DFT results

compound & space group & case & theory & remark & result \\
\hline
Ta6Mo & R-3 & (10-10) surface, 10.5 Å film & HISS & - & electronic density of states near the Fermi level (within about 0.2 eV) 0.784 states/eV per atom \\
Ir3Ni & I4/mmm & (100) surface, 7.5 Å film & DFT (r2SCAN) & - & electronic density of states near the Fermi level (within about 0.2 eV) 1.550 states/eV per atom \\
Pr$_2$BiO$_2$ & I4/mmm, no. 139 & (101) surface, 11.3-Å-thick slab & DFT (PBEsol) & - & electronic density of states near the Fermi level (within about 0.2 eV) 2.619 states/eV per atom; max. atomic spin moment m$_s$ 1.859 μ_B \\
TaCo & Cmcm, no. 63 & (110) surface, 4.2-Å-thick slab & vdW-DF2 & - & electronic density of states near the Fermi level (within about 0.2 eV) 1.083 states/eV per atom \\
Sc$_4$Rh$_2$AuCu & R-3m, no. 166 & (10-10) surface, 6.6-Å-thick slab & SOGGA & - & electronic density of states near the Fermi level (within about 0.2 eV) 0.753 states/eV per atom \\
HfTaSi2C4 & P3m1 & - & rMS-RPBEl & - & electronic density of states near the Fermi level (within about 0.2 eV) 0.365 states/eV per atom \\
Hf$_3$Co$_2$Cu & P4/mmm, no. 123 & (110) surface, 8.9-Å-thick slab & DFT (r2SCAN) & - & electronic density of states near the Fermi level (within about 0.2 eV) 0.770 states/eV per atom \\
Zr4Ta2C5 & C2/m & (010) surface, 9.7 Å film & DFT (LDA) & - & electronic density of states near the Fermi level (within about 0.2 eV) 0.578 states/eV per atom \\
Sr$_6$Pt$_2$Pd & P-31m, no. 162 & - & hybrid DFT (HSE06) & - & electronic density of states near the Fermi level (within about 0.2 eV) 0.416 states/eV per atom \\
CaNi$_4$Sb$_2$ & I4/mcm, no. 140 & (100) surface, 7.6-Å-thick slab & DFT (LDA) & - & electronic density of states near the Fermi level (within about 0.2 eV) 0.817 states/eV per atom \\
BaSr$_8$Ca$_4$ & - & (100)-oriented film, about 7 Å thick, orientation given in the ordered crystal's axes, with europium in place of the outermost calcium & hybrid DFT (HSE06) & - & electronic density of states near the Fermi level (within about 0.2 eV) 0.809 states/eV per atom; electron spin polarization in an energy window around E$_F$ 10.28 %; max. atomic spin moment m$_s$ 7.207 μ_B \\
VIr$_2$Al$_8$ & Immm, no. 71 & (001) surface, 5.5-Å-thick slab & DFT (r2SCAN) & - & electronic density of states near the Fermi level (within about 0.2 eV) 0.606 states/eV per atom \\
MnPdGa$_2$ & P4/mmm, no. 123 & (110) surface, 7.9-Å-thick slab & DFT (r2SCAN) & - & electronic density of states near the Fermi level (within about 0.2 eV) 0.487 states/eV per atom; electron spin polarization in an energy window around E$_F$ -14.84 %; max. atomic spin moment m$_s$ 3.491 μ_B \\
Zr$_2$AgIn & P4/mmm, no. 123 & (110) surface, 4.4-Å-thick slab & HISS & - & electronic density of states near the Fermi level (within about 0.2 eV) 0.888 states/eV per atom \\
RuFeSi & Cmcm, no. 63 & - & DFT (PBEsol) & - & electronic density of states near the Fermi level (within about 0.2 eV) 0.885 states/eV per atom; electron spin polarization in an energy window around E$_F$ -15.11 %; max. atomic spin moment m$_s$ 1.812 μ_B \\
Pt$_5$PdCu$_6$ & P2/m, no. 10 & (001) surface, 6.5-Å-thick slab & DFT (PBEsol) & - & electronic density of states near the Fermi level (within about 0.2 eV) 1.004 states/eV per atom \\
Ta$_{11}$Ru & Immm, no. 71 & (001) surface, 13.7-Å-thick slab & DFT (r2SCAN) & - & electronic density of states near the Fermi level (within about 0.2 eV) 1.035 states/eV per atom \\
Sc$_4$AsSe$_4$ & I4/m, no. 87 & (110) surface, 6.0-Å-thick slab & DFT (LDA) & - & electronic density of states near the Fermi level (within about 0.2 eV) 0.679 states/eV per atom \\
Ti$_3$Al$_7$ & C2/m, no. 12 & - & r2SCAN+rVV10 & - & electronic density of states near the Fermi level (within about 0.2 eV) 0.444 states/eV per atom \\
Y$_3$Au$_2$Zn & P4/mmm, no. 123 & (110) surface, 7.5-Å-thick slab & HSEsol & doubtful & electronic density of states near the Fermi level (within about 0.2 eV) 0.772 states/eV per atom \\
CuClI & P-1, no. 2 & (100) surface, 12.1-Å-thick slab & hybrid DFT (HSE06) & - & electronic density of states near the Fermi level (within about 0.2 eV) 0.569 states/eV per atom \\
ZrPd2Cu & Pmmn & - & HISS+SOC & - & electronic density of states near the Fermi level (within about 0.2 eV) 0.307 states/eV per atom \\
Zr$_2$FeIn & - & (110)-oriented film, about 9 Å thick, orientation given in the ordered crystal's axes, with aluminum in place of the outermost indium & BEEF-vdW & - & electronic density of states near the Fermi level (within about 0.2 eV) 0.771 states/eV per atom \\
La$_3$CoAl$_3$Sn$_2$ & P-62m, no. 189 & (10-10) surface, 6.4-Å-thick slab & DFT (r2SCAN) & doubtful & electronic density of states near the Fermi level (within about 0.2 eV) 0.705 states/eV per atom \\